Calculations on the neutral silicon vacancy in Co3NiSi4 (R3) with r²SCAN with the RPA's correction yield a RPA-corrected vacancy formation energy of the most electronegative element of 0.43 eV.